With HSEsol, we obtain for Cs₂GaH₃ in Cmcm a computed lowest direct bandgap of 1.51 eV, a crystal density of 3.73 g/cm³ and an E_hull (compound itself excluded from the hull) of 28 meV/atom.

With HSE06 hybrid DFT, we obtain for NaCaSb in P6₃/mmc a computed lowest direct bandgap of 0.60 eV.